| formula | space group | theory | result |
|---|---|---|---|
| Gd3Os | Pnma | r2SCAN meta-GGA | Fermi-level DOS including spin-orbit effects 0.69 per eV per atom |
| CoAuSe₂ | R-3m | r2SCAN meta-GGA | formation energy -0.26 eV per atom |